formula, symmetry, case, functional, result, experiment
CaF2, Fm-3m, +2% biaxial strain in the (110) plane, HSE06+BSE, E_b (lowest direct exciton) 1.325 eV; lowest dipole-allowed exciton energy 8.102 eV; n(589 nm) with excitonic effects 1.571, "unstrained CaF2 (Fm-3m): exciton binding energy = 1 eV (single crystal, from exciton peak to conduction band bottom, spectra accuracy about 0.6 eV, X-ray emission/quantum yield spectra); unstrained CaF2 (fluorite, Fm-3m): refractive index = 1.43 (at 1000 nm)"
MgCu2SiS4, Pmn21, -, DFT (PBEsol), formation enthalpy -0.75 eV/atom, -